First-principles data

orthorhombic Au5Cu in Pmmm, no. 47
functional: EAM (force field)
atomic volume: 16.1 Å^3/atom

orthorhombic ordered Mg0.5Cd0.5O in Pmmn, no. 59
functional: r²SCAN
atomic volume: 11.3 Å^3/atom

tetragonal NbIr2 in I4/mmm, no. 139
functional: HSE
remark: doubtful: it relaxed to a cell whose proportions differ from the given one's by over 8%
atomic volume: 15.7 Å^3/atom

tetragonal Rb3AuI2 in I4/mmm, no. 139
functional: rev-vdW-DF2
atomic volume: 47.8 Å^3/atom

LaFeCoP2 in I-4m2
functional: r²SCAN
atomic volume: 15.8 Å^3/atom

rhombohedral ordered Cd0.6Zn0.4S0.8Te0.2 in R3m, no. 160
functional: PET-MAD-S 1.6 (machine-learned potential)
atomic volume: 24.7 Å^3/atom

orthorhombic CoAg5 in Cmmm, no. 65
functional: PET-OMat-S (machine-learned potential)
remark: not the ground state
atomic volume: 16.8 Å^3/atom

tetragonal Ru2NiAl2 in I4mm, no. 107
functional: GGA-PBEsol
atomic volume: 12.7 Å^3/atom

tetragonal MoNb6Pd in I4/mmm, no. 139
functional: r²SCAN
atomic volume: 17.3 Å^3/atom

orthorhombic ordered GdNiSi2.5Ge0.5 in Amm2, no. 38
functional: GGA-PBEsol
atomic volume: 15.9 Å^3/atom

tetragonal In6AlAs7 in I-4m2, no. 119
functional: r²SCAN
atomic volume: 27.6 Å^3/atom

LaTiC in Pmmn
functional: PET-OMat-S (machine-learned potential)
atomic volume: 21.1 Å^3/atom